Calculated properties

Calculations on Ag–0.15% Sn with a grain size of 25 nm and Σ5(310) grain boundaries with our DFT code (PBE) with saddles yield an activation energy QGB for silver self-diffusion at the as-annealed coverage of 0.333 eV, an intragranular solute concentration of 0.136 at% and a segregation energy E_seg of -0.175 eV. With VASP (PBEsol) with Borisov's relation, we obtain for Ag–Ca alloy (Ca content: 1%, crystallite size: 200 nm, grain boundary type: Σ5(100) twist) an activation energy QGB for silver self-diffusion at the as-annealed coverage of 0.810 eV and a segregation energy E_seg of -0.577 eV.